Simulation summary

crystal	space group	method	result
F6GaLi3	Pna21, No. 33	r²SCAN shifted to the HSE06 gap	refractive index at 589 nm (along a) 1.41; refractive index at 589 nm (along b) 1.41; refractive index at 589 nm (along c) 1.42
Ce3Rb4S8U	R-3m, No. 166	r²SCAN+rVV10 shifted to the HSE06 gap	refractive index at 589 nm (across c) 2.07; refractive index at 589 nm (along c) 2.14
F12NaSc3Tl2	R-3m, No. 166	r²SCAN shifted to the HSE06 gap	refractive index at 589 nm (across c) 1.56; refractive index at 589 nm (along c) 1.60
F6MgRh	C2/m, No. 12	r²SCAN+rVV10 shifted to the HSE06 gap	refractive index at 589 nm (nearly perpendicular to the ac plane) 1.66; refractive index at 589 nm (at 42° from a) 2.28; refractive index at 589 nm (at 28° from c) 2.57
BiCaMnO5	P21/c, No. 14	r²SCAN+U shifted to the HSE06 gap	refractive index at 589 nm (nearly perpendicular to the bc plane) 2.10; refractive index at 589 nm (at 3° from c) 2.22; refractive index at 589 nm (along b) 2.29
nowackiite (As4Cu6S12Zn3)	-	r²SCAN shifted to the HSE06 gap	refractive index at 589 nm (across c) 3.55; refractive index at 589 nm (along c) 3.67
C22H30CdCl2N10O6S2	P-1, No. 2	r²SCAN+rVV10 shifted to the HSE06 gap	refractive index at 589 nm (at 29° from c) 1.62; refractive index at 589 nm (at 46° from b) 1.90; refractive index at 589 nm (at 35° from a) 2.55
CsBiCuCl6	C2	r²SCAN+rVV10 shifted to the HSE06 gap	refractive index at 589 nm (at 36° from c) 1.78; refractive index at 589 nm (along b) 1.89; refractive index at 589 nm (at 42° from a) 1.90
CoCs3I5	Pnma, No. 62	r²SCAN+U+rVV10 shifted to the HSE06 gap	refractive index at 589 nm (along a) 1.87; refractive index at 589 nm (along b) 1.89; refractive index at 589 nm (along c) 1.88
Br2C3O3Ru	C2/m, No. 12	r²SCAN+rVV10 shifted to the HSE06 gap	refractive index at 589 nm (at 38° from c) 1.99; refractive index at 589 nm (along b) 1.99; refractive index at 589 nm (at 20° from a) 2.10
HgSnS	P3m1	r²SCAN+rVV10 shifted to the HSE06 gap	refractive index at 589 nm (across c) 3.86; refractive index at 589 nm (along c) 4.00
Bi3O2F5	Pnma	r²SCAN shifted to the HSE06 gap + SOC	refractive index at 589 nm (along a) 2.13; refractive index at 589 nm (along b) 2.10; refractive index at 589 nm (along c) 2.08
CaMg3O4	Pmmm	r²SCAN shifted to the HSE06 gap	refractive index at 589 nm (along a) 1.77; refractive index at 589 nm (along b) 1.78; refractive index at 589 nm (along c) 1.77
Cs2Pd2RhS4	Fmmm	r²SCAN+rVV10 shifted to the HSE06 gap	refractive index at 589 nm (along a) 2.50; refractive index at 589 nm (along b) 2.46; refractive index at 589 nm (along c) 2.61
Rb3Se3Ti	C2/m, No. 12	r²SCAN+rVV10 shifted to the HSE06 gap	refractive index at 589 nm (at 31° from c) 2.13; refractive index at 589 nm (along b) 2.17; refractive index at 589 nm (at 47° from a) 2.35
AlInS3	P61, No. 169	r²SCAN shifted to the HSE06 gap	refractive index at 589 nm (across c) 2.37; refractive index at 589 nm (along c) 2.38
BaGaHSi	P3m1, No. 156	r²SCAN shifted to the HSE06 gap	refractive index at 589 nm (across c) 4.61; refractive index at 589 nm (along c) 3.76
Sc(HCO2)3	R-3c, No. 167	r²SCAN+rVV10 shifted to the HSE06 gap	refractive index at 589 nm (across c) 1.57; refractive index at 589 nm (along c) 1.84
C10H15NO3	P21, No. 4	r²SCAN+rVV10 shifted to the HSE06 gap	refractive index at 589 nm (at 12° from a) 1.61; refractive index at 589 nm (at 21° from c) 1.67; refractive index at 589 nm (along b) 1.69
F7SmZr	P21, No. 4	r²SCAN shifted to the HSE06 gap	refractive index at 589 nm (at 8° from a) 1.48; refractive index at 589 nm (along b) 1.48; refractive index at 589 nm (nearly perpendicular to the ab plane) 1.49
ZnGa2TeO6	C2/c	r²SCAN shifted to the HSE06 gap	refractive index at 589 nm (along b) 2.02; refractive index at 589 nm (perpendicular to the bc plane) 2.10; refractive index at 589 nm (along c) 2.14
Cl6NaPuSc	P-31c, No. 163	r²SCAN+rVV10 shifted to the HSE06 gap	refractive index at 589 nm (across c) 1.70; refractive index at 589 nm (along c) 1.84
CuFeNa2O4	P2/m, No. 10	r²SCAN+U shifted to the HSE06 gap	refractive index at 589 nm (nearly perpendicular to the ab plane) 2.20; refractive index at 589 nm (along b) 2.64; refractive index at 589 nm (at 3° from a) 2.76
CrF2S6	C2/m, No. 12	r²SCAN+rVV10 shifted to the HSE06 gap	refractive index at 589 nm (nearly perpendicular to the ab plane) 2.13; refractive index at 589 nm (along b) 2.46; refractive index at 589 nm (at 3° from a) 2.89